| Formula | Case | Functional | Remark | Shortest bond length Ru-Al [Å] | Longest bond length Ru-Al [Å] | Shortest bond length Ru-Ru [Å] | Longest bond length Ru-Ru [Å] | Bond length Ru-I (to the adsorbate) [Å] |
|---|---|---|---|---|---|---|---|---|
| bare RuAl(110) surface | surface Ru atom (bonded to 6 Al and 4 Ru, and to I of the adsorbate; 0.1 Å above the adsorbate-free surface's top heavy atom; one of 6 alike) beside intact adsorbed HfI4, coverage 1.00 × 10¹⁴ cm⁻² | r2SCAN+rVV10 | partly dissociated, with a bond stretched by over 18% | 2.51 | 2.64 | 2.76 | 3.20 | 2.92 |